First-principles data

## In6Sb5N (P31m), under biaxial strain of -2.4% in the (0001) plane
r²SCAN results
unit cell dimension a: 7.491 Å
c-axis length: 7.364 Å
ρ: 6.087 g/cm^3
mean NN distance: 2.527 Å
shortest bond length from N to its first coordination sphere: 2.183 Å
maximum first-shell bond length around nitrogen: 2.202 Å

## ordered MoS0.5Se1.5, sheet
r²SCAN results
unit cell dimension a: 3.285 Å
unit-cell edge length b: 5.685 Å
mean NN distance: 2.468 Å
vertical distance between the top and bottom atoms: 3.364 Å